| Formula | Symmetry | Functional | Volume [Å3/atom] |
|---|---|---|---|
| rhombohedral RbNaHg2I6 | R3, no. 146 | r2SCAN+rVV10 | 42.8 |
| monoclinic Mo11Cr5 | Pm, no. 6 | DFT (r2SCAN) | 14.8 |